{"formula": "(110)-oriented fcc Ru surface", "case": "16.0 Å thick film", "xc": "r2SCAN+SOC", "near-Fermi-level density of states (DOS, window half-width ≈ 0.2 eV) [states/eV per atom]": 1.100}
{"formula": "CaIrIn4", "sg": "Pmma", "case": "(001) surface, 22.3 Å film", "xc": "DFT-LDA", "near-Fermi-level density of states (DOS, window half-width ≈ 0.2 eV) [states/eV per atom]": 0.397}
{"formula": "(010)-oriented HfRuSi surface", "sg": "Pnma", "case": "6.1 Å thick film", "xc": "r²SCAN", "near-Fermi-level density of states (DOS, window half-width ≈ 0.2 eV) [states/eV per atom]": 0.560}
{"formula": "(11-20)-oriented SbSc2Te surface", "sg": "P63/mmc", "case": "8.2 Å thick film", "xc": "GGA-PBEsol", "near-Fermi-level density of states (DOS, window half-width ≈ 0.2 eV) [states/eV per atom]": 0.683}
{"formula": "(110)-oriented Cu2InNd surface", "sg": "Fm-3m", "case": "4.7 Å thick film", "xc": "GGA-PBEsol", "remark": "doubtful", "near-Fermi-level density of states (DOS, window half-width ≈ 0.2 eV) [states/eV per atom]": 2.044}
{"formula": "(11-20)-oriented PTeY2 surface", "sg": "R-3m", "case": "6.1 Å thick film", "xc": "GAM", "remark": "doubtful", "near-Fermi-level density of states (DOS, window half-width ≈ 0.2 eV) [states/eV per atom]": 0.471}
{"formula": "(110)-oriented FePdPt4 surface", "sg": "P4/mmm", "case": "3.9 Å thick film", "xc": "HSE", "near-Fermi-level density of states (DOS, window half-width ≈ 0.2 eV) [states/eV per atom]": 0.501, "spin polarisation in the vicinity of the Fermi level [%]": -32.16, "largest local magnetic moment (spin contribution) [μ_B]": 3.780}
{"formula": "Se10Sn2TaTi2", "sg": "C2/m", "case": "2D slab, 2L", "xc": "r2SCAN+D3(BJ)", "remark": "doubtful: the cells may differ in a second way, such as a distortion that only some of them made, so their differences needn't come from the stated change", "near-Fermi-level density of states (DOS, window half-width ≈ 0.2 eV) [states/eV per atom]": 0.302}
{"formula": "S4SnW", "sg": "Pmmn", "case": "2D slab, 2L", "xc": "vdW-DF3-opt1", "near-Fermi-level density of states (DOS, window half-width ≈ 0.2 eV) [states/eV per atom]": 0.340}
{"formula": "Sc5Bi4Se", "case": "(001) film, about 15 Å thick (on the ordered crystal's own axes), with Sb for the outermost Bi", "xc": "optPBE-vdW", "near-Fermi-level density of states (DOS, window half-width ≈ 0.2 eV) [states/eV per atom]": 0.283}
{"formula": "Rh4NiSi2", "sg": "R-3m", "case": "(10-11) surface, 10.3 Å film", "xc": "vdW-DF-C09", "near-Fermi-level density of states (DOS, window half-width ≈ 0.2 eV) [states/eV per atom]": 0.930, "spin polarisation in the vicinity of the Fermi level [%]": -23.29, "largest local magnetic moment (spin contribution) [μ_B]": 0.465}
{"formula": "Ta4CoP", "sg": "P4/mcc", "case": "(101) surface, 7.7 Å film", "xc": "BEEF-vdW", "near-Fermi-level density of states (DOS, window half-width ≈ 0.2 eV) [states/eV per atom]": 0.961}
{"formula": "Ge4MoW", "sg": "Cmmm", "xc": "HSE", "near-Fermi-level density of states (DOS, window half-width ≈ 0.2 eV) [states/eV per atom]": 0.085}
{"formula": "(101)-oriented Ni5Pt surface", "sg": "P4/mmm", "case": "12.5 Å thick film", "xc": "r2SCAN+rVV10", "near-Fermi-level density of states (DOS, window half-width ≈ 0.2 eV) [states/eV per atom]": 0.949, "spin polarisation in the vicinity of the Fermi level [%]": -65.11, "largest local magnetic moment (spin contribution) [μ_B]": 0.985}
{"formula": "AlBaCu2", "case": "thin (11-20)-oriented layer, approximately 13 Å thick, indexed in the unit cell of the ordered structure", "xc": "MGGAC", "remark": "doubtful", "near-Fermi-level density of states (DOS, window half-width ≈ 0.2 eV) [states/eV per atom]": 0.681}
{"formula": "Pt5TiV4", "sg": "P4/mmm", "xc": "MS1", "near-Fermi-level density of states (DOS, window half-width ≈ 0.2 eV) [states/eV per atom]": 0.668}
{"formula": "(11-20)-oriented Al3CuIr2Ru2 surface", "sg": "R-3m", "case": "4.2 Å thick film", "xc": "HSE", "near-Fermi-level density of states (DOS, window half-width ≈ 0.2 eV) [states/eV per atom]": 0.725}
{"formula": "(110)-oriented AgIn4 surface", "sg": "I4/mmm", "case": "4.6 Å thick film", "xc": "SCAN+rVV10", "remark": "doubtful", "near-Fermi-level density of states (DOS, window half-width ≈ 0.2 eV) [states/eV per atom]": 0.454}
{"formula": "Ti4Mo", "sg": "P21/m", "case": "(010) surface, 6.5 Å film", "xc": "GGA-PBEsol", "near-Fermi-level density of states (DOS, window half-width ≈ 0.2 eV) [states/eV per atom]": 1.867}
{"formula": "(10-10)-oriented AgAl4Ge2Y surface", "sg": "R-3m", "case": "6.1 Å thick film", "xc": "r²SCAN", "near-Fermi-level density of states (DOS, window half-width ≈ 0.2 eV) [states/eV per atom]": 0.401}
{"formula": "(111)-oriented MoZn3 surface", "sg": "Pm-3m", "case": "6.6 Å thick film", "xc": "GGA-PBEsol", "near-Fermi-level density of states (DOS, window half-width ≈ 0.2 eV) [states/eV per atom]": 0.900}
{"formula": "(100)-oriented AuCu2Zn surface", "sg": "I-4m2", "case": "9.4 Å thick film", "xc": "GGA-PBEsol", "remark": "doubtful", "near-Fermi-level density of states (DOS, window half-width ≈ 0.2 eV) [states/eV per atom]": 0.261}
{"formula": "(10-10)-oriented Co2Fe2NiPt surface", "sg": "P-3m1", "case": "7.0 Å thick film", "xc": "r²SCAN", "remark": "doubtful: the cells may differ in a second way, such as a distortion that only some of them made, so their differences needn't come from the stated change", "near-Fermi-level density of states (DOS, window half-width ≈ 0.2 eV) [states/eV per atom]": 0.745, "spin polarisation in the vicinity of the Fermi level [%]": -64.73, "largest local magnetic moment (spin contribution) [μ_B]": 3.074}
{"formula": "(100)-oriented HfInIr2 surface", "sg": "I4/mmm", "case": "4.3 Å thick film", "xc": "MS-PBEl", "remark": "doubtful", "near-Fermi-level density of states (DOS, window half-width ≈ 0.2 eV) [states/eV per atom]": 0.751}